Simulation summary

Q: What does r²SCAN give for SnCaF4 (P4/mmm)?
A: The volume is 14.9 Å³ per atom.

Q: What does r²SCAN give for La2 O3 Y1 (P-3m1, no. 164)?
A: The volume is 16.0 Å³ per atom.

Task: estimate the HSE06 result for SiGe (P-3m1) (+0.75% biaxial strain in the (0001) plane).
Answer: volume 21.6 Å³ per atom

Task: estimate the PBEsol0+SOC result for Hg4SSeTe2 (I-42m) (-2.4% uniaxial strain along [110]).
Answer: volume 29.5 Å³ per atom